Computed values

We ran rev-vdW-DF2 on Mo((CH3)3CN)2Cl2 adsorbed on Mo(110) precovered with 24.0 B per nm² (1.75 nm² cell) (remark: an adsorbed state may be short-lived; the search may have missed a lower arrangement of the layer) and found that its closest Mo(ads)–B(surf) contact is 2.30 Å, its shortest Mo_ads–Mo_surf distance is 2.54 Å, its closest N(ads)–B(surf) contact is 1.46 Å, its closest Cl(ads)–B(surf) contact is 1.88 Å, its longest carbon-carbon bond length in the adsorbate is 1.54 Å and its r_max(Mo–N), adsorbate-internal bonds is 2.37 Å.